Simulation summary

PET-OMat-S (machine-learned potential) run on LaPb in I41/amd, (001) surface, 16.6 Å film finished: surface energy σ = 0.47 J/m^2
BEEF-vdW run on ZnRuMnV in F-43m, #216, (110) face, d_slab = 8.3 Å (remark: doubtful: it includes the strain energy of another functional's geometry) finished: surface energy σ = 1.95 J/m^2
r2SCAN run on cubic calcium fluoride, (311) face, d_slab = 16.3 Å finished: surface energy σ = 1.11 J/m^2 [lab value: CaF2 (Fm-3m): surface energy 0.45 J/m² (298 K)]
r2SCAN+SOC run on GaAl2P2Sb in I-4m2, (100) surface, 10.0 Å film finished: surface energy σ = 0.76 J/m^2
WC run on VTiO4 in C2221, #20, (110) face, d_slab = 13.8 Å (remark: doubtful: it includes the strain energy of another functional's geometry) finished: surface energy σ = 0.82 J/m^2
LDA run on MoTi2C3 in Pnma, #62, (001) face, d_slab = 13.7 Å (remark: doubtful: it includes the strain energy of another functional's geometry) finished: surface energy σ = 3.74 J/m^2
HSE06 run on ScCa2SbO6 in P21/c, #14, (010) face, d_slab = 11.3 Å finished: surface energy σ = 1.41 J/m^2
PBEsol run on AuMn2N in R-3m, #166, (11-20) face, d_slab = 5.7 Å finished: surface energy σ = 1.87 J/m^2
r2SCAN+rVV10 run on MnBaP2Se8 in P-3, #147, (10-10) face, d_slab = 10.5 Å (remark: doubtful: it includes the strain energy of another functional's geometry) finished: surface energy σ = 0.26 J/m^2
PET-MAD-S 1.6 (machine-learned potential) run on ZnCu5Sc6 in Cmmm, #65, (010) face, d_slab = 20.5 Å finished: surface energy σ = 1.44 J/m^2
HSE12 run on Ru3W in I4/mmm, #139, (100) face, d_slab = 7.6 Å (remark: doubtful: it includes the strain energy of another functional's geometry) finished: surface energy σ = 3.43 J/m^2
optB88-vdW run on HgCsFCl2 in P21/m, #11, (010) face, d_slab = 11.2 Å (remark: doubtful: it includes the strain energy of another functional's geometry) finished: surface energy σ = 0.28 J/m^2